DFT results

- Ti5Cu2Ga5 (C2/m, No. 12): r2SCAN meta-GGA Ti 3d partial density of states at the Fermi level per eV per Ti atom 0.97, Cu 3d partial density of states at the Fermi level per eV per Cu atom 0.13, Ga 4s partial density of states at the Fermi level per eV per Ga atom 0.013, Ga 4p partial density of states at the Fermi level per eV per Ga atom 0.14